Computed values

## Zr2Co2Sn in #127, under uniaxial strain of +3% in the [001] direction
BEEF-vdW results
theoretical energy band gap: 0.00 eV

## Cu2HgSnS2Se2 in #1
BEEF-vdW results
theoretical energy band gap: 0.00 eV